According to DD-RSH-CAM, O at an interstitial site in rock-salt lead selenide (Fm-3m) (remark: a lower state may be missing; spin-orbit coupling matters here, and is left out; this method missed its lab check) has a transition level above valence band (0/-2) of 0.14 eV and a transition level below conduction band (0/-2) of 0.39 eV.
According to HSE06 hybrid DFT, a missing B atom in c-boron nitride (net spin 1 μB at charge -2 and 0 μB at charge -3) has a transition level above valence band (-2/-3) of 3.50 eV and a transition level below conduction band (-2/-3) of 2.29 eV.
At the HSE06 hybrid DFT level, a Ga-on-As antisite neighboring H at an interstitial site in zinc-blende gallium arsenide (in its lowest form at each charge) (remark: the spin is unsure) shows a transition level above valence band (+1/0) of 0.21 eV, a pressure coefficient of the transition level's height above the valence band (+1/0) of -24 meV/GPa and a pressure coefficient of the transition level's depth below the conduction band (+1/0) of 142 meV/GPa.
According to HSE06 hybrid DFT, F at the O position neighboring a missing O atom in alpha-alumina (R-3c) (net spin 0 μB at charge -1 and 1 μB at charge -2) (remark: the same atoms are lower as another defect) has a transition level above valence band (-1/-2) of 7.92 eV and a transition level below conduction band (-1/-2) of 0.19 eV.